Formula, Case, Functional, Magnitude of the imaginary frequency [cm-1], Total Hirshfeld charge on the first reactant's atoms [e]
transition state of the oxygen-transfer reaction RuCl2(CO)2 + N2O → RuOCl2(CO)2 + N2 in the gas phase, singlet path, ωB97X-D3(BJ), 688, 0.03